Calculated properties

NaGaBiSb3 (Pnma), (001) surface by r2SCAN+rVV10 (remark: may be polar) => surface energy γ 0.58 J m⁻²
KSiAs(10-11) surface (P63mc, #186) by r2SCAN+rVV10 (remark: may be polar) => surface energy γ 0.63 J m⁻²
GaSbTe(101) surface (Pnma, #62) by r2SCAN+rVV10 => surface energy γ 0.44 J m⁻²
Ti2CsSbO6(001) surface (P-1, #2) by r2SCAN => surface energy γ 0.05 J m⁻²
MgNa4N(103) surface (P4/nmm, #129) by r2SCAN => surface energy γ 0.29 J m⁻²
huntite (CaMg3C4O12), (11-23) surface plane by r2SCAN => surface energy γ 0.79 J m⁻²
SbI4 (P-43m), (100) surface by r2SCAN+rVV10 => surface energy γ 0.09 J m⁻²
ordered Sn0.75Ge0.25(001) surface (P-4m2, #115) by r2SCAN => surface energy γ 0.72 J m⁻²
Zr2Si3(011) surface (Pmmn, #59) by r2SCAN => surface energy γ 1.62 J m⁻²
Ag8Ba(001) surface (Imm2, #44) by r2SCAN => surface energy γ 0.64 J m⁻²
CsDyBi2Se5 (Pnma), (101) surface by r2SCAN+rVV10 => surface energy γ 0.43 J m⁻²
CaSr3Ba6Ge4N12(01-1) surface (P1, #1) by r2SCAN => surface energy γ 0.72 J m⁻²